| crystal | space group | functional | atomic volume [A^3/atom] |
|---|---|---|---|
| Sr₆MgCu₂ | Immm | r²SCAN | 38.3 |